## zirconium copper germanide (ZrCu2Ge2) (space group I4/mmm)
DFT (r2SCAN) results
B0: 134 GPa